Calculated properties

1. Ag6TeO8 (R-3): r2SCAN+D3(BJ)-ATM density of states within about 0.4 eV of the Fermi level 0.369 states/eV per atom
2. YbNiAl (P31m): HISS density of states within about 0.4 eV of the Fermi level 0.461 states/eV per atom
3. Ca2CrPO7 (Cm), neutral F interstitial defect (F_{i}), 33-atom simulation cell: DFT-PBEsol density of states within about 0.4 eV of the Fermi level 0.218 states/eV per atom, spin polarisation near the Fermi level 84.54 %, net spin moment of the cell 2 μB, largest spin moment on one atom 0.590 μB
4. TiSn2TaS8 (P2/m): SOGGA (remark: doubtful) density of states within about 0.4 eV of the Fermi level 0.275 states/eV per atom
5. Y8GaAl2 (P-1): DFT (r2SCAN) density of states within about 0.4 eV of the Fermi level 0.965 states/eV per atom
6. Ca4Pt2Pd (R-3m): SOGGA11 density of states within about 0.4 eV of the Fermi level 0.355 states/eV per atom
7. NbWTi2O8 (Pmmm), substitutional Hf on the Ti site (Hf_{Ti}) (site 1 of 2), 1 in every 6 substituted: DFT-PBEsol density of states within about 0.4 eV of the Fermi level 0.517 states/eV per atom
8. beta-ZrSi (Cmcm), In substituting for Si, 1 in 12: mBEEF density of states within about 0.4 eV of the Fermi level 0.325 states/eV per atom
9. LaYFe2CSi2 (Cm): OFR2 density of states within about 0.4 eV of the Fermi level 0.510 states/eV per atom
10. Ag2Cu4Al (R3m), substitutional Ni on the Cu site (Ni_{Cu}) (site 3 of 4), with 6.25% nickel: BLYP density of states within about 0.4 eV of the Fermi level 0.298 states/eV per atom
11. HfZrTa4 (F-43m): DFT-PBEsol density of states within about 0.4 eV of the Fermi level 1.747 states/eV per atom
12. PtNi3Si5 (P3m1), substitutional Ga on the Si site (Ga_{Si}) (site 5 of 5), 1 in every 20 substituted: MGGAC density of states within about 0.4 eV of the Fermi level 0.279 states/eV per atom
13. Pt2CoNi3Cu2Ru8 (I4mm): DFT-PBEsol density of states within about 0.4 eV of the Fermi level 1.290 states/eV per atom, spin polarisation near the Fermi level -5.40 %, largest spin moment on one atom 1.184 μB, energy of mixing from PtNi2CuRu4 and PtCo2CuRu4 in the P4mm structure 3.956 meV/atom
14. Ag5Cu3 (P4/mmm): DFT (LDA) density of states within about 0.4 eV of the Fermi level 0.292 states/eV per atom
15. PdCoNiSn4 (P1): hybrid DFT (HSE06) density of states within about 0.4 eV of the Fermi level 0.366 states/eV per atom, energy of mixing from PdNi2Sn4 and PdCo2Sn4 in the C2/m structure -1.566 meV/atom
16. UNiGa5 (P4/mmm): BEEF-vdW (remark: not the ground state) density of states within about 0.4 eV of the Fermi level 0.871 states/eV per atom, spin polarisation near the Fermi level 40.24 %, largest spin moment on one atom 1.610 μB
17. Pt2AuZn7 (P3m1): DFT (LDA) density of states within about 0.4 eV of the Fermi level 0.290 states/eV per atom
18. kagome metal KV3Sb5, substitutional Si on the Sb site (Si_{Sb}) (3-fold site), 1 in every 15 substituted: r2SCAN+SOC density of states within about 0.4 eV of the Fermi level 0.520 states/eV per atom
19. TaPtSSe3 (P3m1), substitutional Cl on the Se site (Cl_{Se}) (site 3 of 3), 1 in every 12 substituted: r2SCAN+rVV10 density of states within about 0.4 eV of the Fermi level 0.413 states/eV per atom
20. Ag3PdZn2Si4 (C2): DFT-PBEsol density of states within about 0.4 eV of the Fermi level 0.305 states/eV per atom, shear modulus (Hill average) 30.59 GPa, Young's modulus (Hill average) 83.56 GPa, highest zone-centre vibration of the computed cell 430.3 cm⁻¹, Poisson's ratio (Hill average) 0.366, longitudinal speed of sound in a polycrystal 4.685 km/s
21. NbTi5C6 (P2/m): r2SCAN-L density of states within about 0.4 eV of the Fermi level 0.221 states/eV per atom
22. Cu7Al (Fm-3m), substitutional Pb on the Al site (Pb_{Al}), 1 in every 4 substituted: DFT-PBEsol density of states within about 0.4 eV of the Fermi level 0.290 states/eV per atom
23. CaCuAs (P-6m2), neutral As vacancy (V_{As}), 24-atom simulation cell: HSEsol density of states within about 0.4 eV of the Fermi level 0.214 states/eV per atom
24. KY2MnO5 (Immm): r2SCAN+rVV10 density of states within about 0.4 eV of the Fermi level 0.167 states/eV per atom, spin polarisation near the Fermi level 100 %, largest spin moment on one atom 3.392 μB